According to r2SCAN, of the electrons alone, at long wavelengths, titanium sulfide (TiS3) in P21/m, monoclinic has a refraction index of 3.020 and a refractive index anisotropy (Δn) of 1.119.
At the r2SCAN, of the electrons alone, at long wavelengths level, ThZnPN in P4/nmm, tetragonal shows a refraction index of 3.237 and a refractive index anisotropy (Δn) of 0.268.
At the r2SCAN, of the electrons alone, at long wavelengths level, ordered K0.5Li0.5F in I-42d, tetragonal shows a refraction index of 1.393 and a refractive index anisotropy (Δn) of 0.005.
At the PBEsol, of the electrons alone, at long wavelengths level, RbBO2 in Fd-3m, cubic shows a refraction index of 1.849 and a refractive index anisotropy (Δn) of 0.000.
According to r2SCAN, of the electrons alone, silver gold bromide (AgAuBr4) in I4/mcm, tetragonal has a refraction index of 2.712 and a refractive index anisotropy (Δn) of 0.393.
According to r2SCAN, of the electrons alone, at long wavelengths, HfZrO4 in P21212 has a refraction index of 2.130 and a refractive index anisotropy (Δn) of 0.084.
At the r2SCAN, of the electrons alone, at long wavelengths level, chalcopyrite CuAlS2 shows a refraction index of 2.449 and a refractive index anisotropy (Δn) of 0.021. When CuAlS2 (I-42d) is measured, the refractive index is 2.4 (chalcopyrite).
At the r2SCAN, of the electrons alone, at long wavelengths level, SrAlHO2 in Ima2 shows a refraction index of 1.954 and a refractive index anisotropy (Δn) of 0.096.